First-principles data

PW6B95-D3(BJ)//ωB97X-D3(BJ) predicts that the pre-reaction complex of the gas-phase ligand exchange AlF₃ + AlH(CH₃)₂ → AlHF₂ + Al(CH₃)₂F (spin-zero state) (remark: not checked against measurements) has a relative enthalpy at 298 K (vs. separated reactants) of -160.5 kJ/mol. r2SCAN-D4//ωB97X-D3(BJ) gives an intermediate local minimum on the gas-phase silylation path from Rh(CH₂CHCH₂)(CO)₂ + SiH₄ to Rh(SiH₃)(CO)₂ + CH₃CHCH₂ (multiplicity 1, with Rh–C (breaking) and Rh–Si (forming) as its only reacting bonds) (remark: not checked against measurements) a relative enthalpy at 298 K (vs. separated reactants) of -22.7 kJ/mol. r2SCAN-D4//ωB97X-D3(BJ) gives the product complex of the gas-phase ligand exchange IrCl(CO)3 + Zn(C2H5)2 → Ir(C2H5)(CO)3 + Zn(C2H5)Cl (singlet) (remark: not checked against measurements) a relative enthalpy at 298 K (vs. separated reactants) of -111.0 kJ/mol. r2SCAN-D4//ωB97X-D3(BJ) predicts that the reactant complex of the gas-phase ligand exchange RhCp(CO)2 + AlH3 → RhH(CO)2 + AlH2Cp (spin-zero state) (remark: not checked against measurements) has a relative enthalpy at 298 K (vs. separated reactants) of -69.3 kJ/mol. PW6B95-D3(BJ)//ωB97X-D3(BJ) predicts that an intermediate in the gas-phase ligand-exchange reaction ScBr₃ + AlH₃ → ScHBr₂ + AlH₂Br (total spin 0, having both the existing and the new bonds) (remark: not checked against measurements) has a relative enthalpy at 298 K (vs. separated reactants) of -147.1 kJ/mol. PW6B95-D3(BJ)//ωB97X-D3(BJ) gives an intermediate of the gas-phase ligand exchange Mo(CH2CHCH2)Cp(CO)2 + Al(CH3)3 → Mo(CH2CHCH2)(CH3)(CO)2 + Al(CH3)2Cp (total spin 0, having both the existing and the new bonds) (remark: not checked against measurements) a relative enthalpy at 298 K (vs. separated reactants) of 76.4 kJ/mol. PBE0-D3(BJ)//ωB97X-D3(BJ) predicts that the reactant complex of the gas-phase abstraction Ni(acac)2 + OH → Ni(CH3C(O)CHC(CH2)O)(acac) + H2O (quartet; acac: acetylacetonate) (remark: not checked against measurements; a ground state's spin is unsure) has a relative enthalpy at 298 K (vs. separated reactants) of -92.4 kJ/mol. r2SCAN-D4//ωB97X-D3(BJ) predicts that the reactant complex of the gas-phase protolysis ScCl3 + N2H4 → Sc(NH2NH)Cl2 + HCl (singlet) (remark: not checked against measurements) has a relative enthalpy at 298 K (vs. separated reactants) of -160.7 kJ/mol. PW6B95-D3(BJ)//ωB97X-D3(BJ) predicts that the reactant complex of the gas-phase ligand exchange MoH2Cp2 + Al(CH3)3 → MoH2(CH3)Cp + Al(CH3)2Cp (spin-zero state) (remark: not checked against measurements) has a relative enthalpy at 298 K (vs. separated reactants) of -78.2 kJ/mol. ωB97M-V//ωB97X-D3(BJ) predicts that the reactant complex of the gas-phase reaction Zr(N(CH3)2)4 + SiH(NH2)3 → ZrH(N(CH3)2)3 + Si(NH2)3(N(CH3)2) (singlet; second reactant: a molecular model of a hydride on nitride; surface modeled: silicon nitride) (remark: not checked against measurements) has a relative enthalpy at 298 K (vs. separated reactants) of -55.2 kJ/mol. PW6B95-D3(BJ)//ωB97X-D3(BJ) gives the reactant complex of the gas-phase reaction Hf(CH3O)3Cp + B(OH)(OSiH3)2 → Hf(OB(OSiH3)2)(CH3O)2Cp + CH3OH (singlet; second reactant: a molecular model of boron's hydroxyl; surface modeled: silica) (remark: not checked against measurements) a relative enthalpy at 298 K (vs. separated reactants) of -74.9 kJ/mol. PBE0-D3(BJ)//ωB97X-D3(BJ) predicts that the product adduct in the gas-phase ligand-exchange reaction of Al(CH₃)₂Cl with Si₂H₆ to give AlH(CH₃)₂ and SiH₃SiH₂Cl (spin-zero state) (remark: not checked against measurements) has a relative enthalpy at 298 K (vs. separated reactants) of 45.9 kJ/mol.